First-principles data

When gaseous SnH2(OH)2⁻ (doublet, anion of: dihydridodihydroxotin) is calculated with ωB97X-D3(BJ), the largest hydrogen–tin–oxygen bond angle is 161 ° and the θ_O-Sn-O is 86 °.
We ran ωB97X-D3(BJ) on gaseous SnH3(OH)⁻ (doublet, anion of: trihydrido(hydroxo)tin) (remark: the ion is at best metastable) and found that its largest hydrogen–tin–oxygen bond angle is 160 °.